- Ge vacancy near the SiO2/strained Si0.75Ge0.25(001) interface (in-plane lattice parameter of Si), in the Si0.75Ge0.25, 6.3 Å away from interface 1, site bonded to 1 germanium and 3 silicon atoms: hybrid DFT (HSE06) (remark: one site in one model; a nearby site is lower; a lower state of another sort isn't counted; not converged with the cell's size; this method missed its lab check; includes rebonding) vertical level above valence band of Si0.75Ge0.25 (charge -1 to -2) 1.09 eV, relaxation energy after the vertical transition (charge -1 to -2) 0.34 eV, vertical level above valence band of Si0.75Ge0.25 (charge -2 to -1) 0.51 eV, relaxation energy after the vertical transition (charge -2 to -1) 0.24 eV, mass-weighted displacement ΔQ between the charge states (-1/-2) 3.4 amu^½ Å
- interstitial H near the interface of fully strained Si0.75Ge0.25 on Si(001), Δz = 4.1 Å into Si from interface 1, 2 Si bonded in the +1 state, 1 Si in the -1 state: hybrid DFT (HSE06) (remark: one site in one model; a metastable level; its depth differs with its charge; this method missed its lab check; includes rebonding) vertical level above valence band of Si0.75Ge0.25 (charge +1 to 0) 0.70 eV, relaxation energy after the vertical transition (charge +1 to 0) 0.04 eV, vertical level above valence band of Si0.75Ge0.25 (charge 0 to +1) 0.61 eV, relaxation energy after the vertical transition (charge 0 to +1) 0.05 eV, mass-weighted displacement ΔQ between the charge states (+1/0) 5.3 amu^½ Å
- near-interface Si dangling bond with one Ge and two Si back-bonds under HfO2/SiO2 on Si-strained Si0.75Ge0.25(001), 0.5 Å into the Si0.75Ge0.25 from interface 1, its upper (001) face against SiO2: hybrid DFT (HSE06) (remark: one site in one model; one charge is only metastable; this method failed its lab check on Si and SiC) vertical level above valence band of Si0.75Ge0.25 (charge +1 to 0) 0.39 eV, relaxation energy after the vertical transition (charge +1 to 0) 0.48 eV, mass-weighted displacement ΔQ between the charge states (+1/0) 4.7 amu^½ Å